Calculations on the reaction Ru(EtCp)2 → C14H17Ru* + H* (by C-H scission; Ru(EtCp)2 = bis(ethylcyclopentadienyl)ruthenium) at a full inhibitor layer of (dimethylamino)trimethylsilane (bound by SiMe3(NMe2) → SiC5H14N* + ½ H2; 2.0 per nm²) on clean Rh(111) (in-plane cell area 0.99 nm²) with r2SCAN+rVV10 (remark: r2SCAN+rVV10's magnetism here may be an artefact) yield a qB(reacting Rh, TS) from Bader charge analysis of 0.05 e, a qB(reacting C, TS) from Bader charge analysis of -0.13 e and a qB(reacting H, TS) from Bader charge analysis of 0.01 e.